r2SCAN gives Ti substituting for Co at the coincidence interface of Si-terminated CoSi2(111) with Ti(0001) (energetically most stable site, one solute per 0.86 nm², matched 7:12 in surface cells, 10.9° rotated, Ti at -2.2% and -2.2% strain) (remark: an idealized interface, with no sites tried inside the Ti; the partner has distorted; the host has moments that may be an artifact; the interface was relaxed in a higher electronic state) a shortest Ti-Si distance from the solute of 2.44 Å, a shortest Ti-Co distance from the solute of 2.56 Å, a Bader charge of the Ti solute of 1.23 e and a Voronoi volume of the Ti solute of 11.2 Å³.